{"compound": "Ir", "space_group": "Fm-3m, #225", "system": "isolated 2.22 nm thick (111) slab, 10 atomic layers, 300 K, current along [10-1]", "method": "PBEsol + non-self-consistent spin-orbit coupling on rescaled r2SCAN geometries", "remark": "not checked against measurements", "ballistic-limit G/W [G₀/nm]": 48.1, "Sharvin conductance per unit cross section G_Sh/A [×10¹⁵ S/m²]": 1.68, "ratio of ballistic conductance per cross-sectional area to that of the bulk": 0.868, "electrical conductivity normalized to the bulk value for the same constant relaxation time": 0.690}